LaAsOSe2 (No. 129)
functional: r2SCAN+rVV10 shifted to the HSE06 gap
optical constant n at 589 nm: 1.79

alpha-SnS (No. 62)
functional: HSE06+SOC
σa/τ (undoped, 300 K): 4.8e-06 ×10¹⁸ per Ω m s
undoped conductivity σ along lattice vector b divided by scattering time τ at room temperature: 5.7e-06 ×10¹⁸ per Ω m s

V6MoRu5 (Cmmm)
functional: r2SCAN+SOC
MCA constant: 0.0018 MJ/m³
magnetocrystalline anisotropy (MCA): 0.0003 meV per magnetic atom

YMgSn (P-62m)
functional: DFT-r2SCAN
zz component of the Y electric-field-gradient tensor in its principal axis system: 2.19 ×10²¹ V/m²
electric field gradient asymmetry η at the yttrium nucleus: 0.40
zz component of the Mg electric-field-gradient tensor in its principal axis system: -0.40 ×10²¹ V/m²
electric field gradient asymmetry η at the magnesium nucleus: 0.94
magnitude of the Mg quadrupole coupling constant: 1.94 MHz
maximum magnesium nuclear quadrupole resonance (NQR) frequency: 0.518 MHz

Co17Y2H3 (No. 166)
functional: r2SCAN+SOC
orbital magnetic moment of yttrium with spins along c: -0.019 μB
orbital moment μL of Y for spins parallel to the a axis: -0.018 μB

MnTi3B4 (No. 47)
functional: r2SCAN+SOC
MCA constant: 0.064 MJ/m³
magnetocrystalline anisotropy (MCA): 0.031 meV per magnetic atom

In6Ir4Sr (No. 121), 193Ir Mössbauer effect
functional: DFT-r2SCAN
iridium quadrupole splitting Δ: 3.05 mm/s
zz component of the Ir electric-field-gradient tensor in its principal axis system: 19.7 ×10²¹ V/m²
electric field gradient asymmetry η at the iridium nucleus: 0.14

Al2PtIr (No. 123)
functional: DFT-r2SCAN
zz component of the Pt electric-field-gradient tensor in its principal axis system: -10.2 ×10²¹ V/m²
electric field gradient asymmetry η at the platinum nucleus: 0.00
zz component of the Ir electric-field-gradient tensor in its principal axis system: -6.89 ×10²¹ V/m²
electric field gradient asymmetry η at the iridium nucleus: 0.00
magnitude of the Ir quadrupole coupling constant: 136 MHz
maximum iridium nuclear quadrupole resonance (NQR) frequency: 67.9 MHz